DFT results

[mBEEF] WRh3 (P63/mmc, hexagonal): mean density of states in a window of roughly ±0.2 eV centred on E_F = 0.704 states/eV per atom
[WC] Nb3MoN3 (Immm): mean density of states in a window of roughly ±0.2 eV centred on E_F = 0.346 states/eV per atom
[DFT (r2SCAN)] Ag2CuIn3 (P3m1): mean density of states in a window of roughly ±0.2 eV centred on E_F = 0.315 states/eV per atom
[rev-vdW-DF2] C2GeSi (R3m, rhombohedral), -3% biaxial strain in (0001), no Poisson relaxation: mean density of states in a window of roughly ±0.2 eV centred on E_F = 0.212 states/eV per atom, energy difference ΔE with respect to the unstrained lattice = 29.11 meV/atom, avg. in-plane stress (+ = tension) = -13.39 GPa
[DFT (r2SCAN)] RuB (P-6m2), +0.8% uniaxial strain along [11-20]: mean density of states in a window of roughly ±0.2 eV centred on E_F = 0.266 states/eV per atom, mean carrier speed at the Fermi energy = 6.912 10⁵ m/s, energy difference ΔE with respect to the unstrained lattice = 0.912 meV/atom, uniaxial stress σ (positive in tension) = 3.642 GPa
[DFT (r2SCAN)] Y4NiGa3 (Imm2), on the lattice of Y4PtGa3: mean density of states in a window of roughly ±0.2 eV centred on E_F = 0.723 states/eV per atom
[DFT (r2SCAN)] V2Re7 (P-3m1, trigonal), -0.8% equibiaxial strain in (0001): mean density of states in a window of roughly ±0.2 eV centred on E_F = 0.745 states/eV per atom, energy difference ΔE with respect to the unstrained lattice = 3.554 meV/atom, avg. in-plane stress (+ = tension) = -5.122 GPa
[DFT (r2SCAN)] CoNi4 (Immm, orthorhombic), keeping the RuNi4 lattice: mean density of states in a window of roughly ±0.2 eV centred on E_F = 1.135 states/eV per atom, spin polarization around the Fermi energy = -73.89 %, maximum site-projected spin moment = 2.005 μB
[optB88-vdW] Ti3Co2Al3 (P-62m, hexagonal): mean density of states in a window of roughly ±0.2 eV centred on E_F = 0.531 states/eV per atom
[LAK] Ti4AuAsO2 (P-6m2): mean density of states in a window of roughly ±0.2 eV centred on E_F = 0.448 states/eV per atom
[hybrid DFT (HSE06)] HfTiAg (P4/mmm, tetragonal): mean density of states in a window of roughly ±0.2 eV centred on E_F = 0.302 states/eV per atom
[DFT (PBEsol)] LaCoGe2 (Cmcm, orthorhombic): mean density of states in a window of roughly ±0.2 eV centred on E_F = 0.587 states/eV per atom